Computed values

DFT (PBE) predicts that AgLi7O4 (R-3m) has a formation energy of -1.43 eV per atom.